Computed values

| Compound | System | Functional | Remark | Thermochemical threshold energy at 0 K [eV] |
|---|---|---|---|---|
| the gas-phase dissociative electron attachment e⁻ + CClBrI2 → CClBrI + I⁻ | - | PBE0-D3(BJ)//ωB97X-D3(BJ) | not checked against measurements | -1.44 |
| H⁻ production by DEA to gas-phase Si2H5Cl with SiH3SiHCl as the neutral fragment | parent molecule: chlorodisilane | CCSD(T)//ωB97X-D3(BJ) | not checked against measurements | 3.05 |
| the gas-phase dissociative electron attachment e⁻ + HfCl2(OH) → HfCl(OH) + Cl⁻ | - | r2SCAN-D4//ωB97X-D3(BJ) | not checked against measurements; the spin-orbit correction may lower a closed shell slightly too much | 1.86 |
| gas-phase ion-pair formation e⁻ + Ti(OtBu)3 → Ti(OtBu)2⁺ + OtBu⁻ + e⁻ | - | B2GP-PLYP-D3(BJ)//ωB97X-D3(BJ) | not checked against measurements | 9.06 |
| gas-phase ion-pair formation e⁻ + Al(vinyl)Cl2 → Al(vinyl)Cl⁺ + Cl⁻ + e⁻ | - | CCSD(T)//ωB97X-D3(BJ) | not checked against measurements | 8.60 |
| gas-phase dissociative electron attachment e⁻ + GeCl2(PMe3) → GeCl(PMe3) + Cl⁻ | - | PBE0-D3(BJ)//ωB97X-D3(BJ) | not checked against measurements | 0.43 |
| gas-phase dissociative ionization e⁻ + MgEtCl → MgEt⁺ + Cl + 2 e⁻ | - | PBE0-D3(BJ)//ωB97X-D3(BJ) | not checked against measurements | 11.23 |
| gas-phase reaction e + SnF(NH2)2 → Sn(NH2)2 + F⁺ + 2e | - | CCSD(T)//ωB97X-D3(BJ) | not checked against measurements | 20.45 |